Within HSE06@PBE, magnesite (MgCO3) [R-3c, rhombohedral] is found to have a calculated VBM–CBM gap of 7.1 eV.

AlB3N4 [P-4m2, tetragonal] was studied in PBE0@PBE, where its calculated VBM–CBM gap equals 5.4 eV.

ordered BiSbS1.5Te1.5 [R3m, rhombohedral] was studied in LDA, where its calculated VBM–CBM gap equals 0.4 eV.

ordered Li2Mg0.5Zn0.5Si0.5Ge0.5O4 [Pm, monoclinic] was studied in PBEsol, where its calculated VBM–CBM gap equals 3.8 eV.